First-principles data

Crystal  System  Theory  Remark  Mean bond length ⟨r⟩ of the stretching bonds [Å]
α-cristobalite SiO2(101) with a single-silanol density of 4.9 nm⁻²  band of the O-H stretch of hydrogen-bonded OH bonded to Si (mixed with the O-H stretch of hydrogen-bonded OH bonded to Hf and Si; one mode per cell) at the reacting site after the step O-HfI3* + H2O → O-HfI2(OH)* + HI (earlier: HfI4 binds at O-H and loses I as HI), simulation cell of 1.6 nm²  rev-vdW-DF2  the product may have lower forms  0.989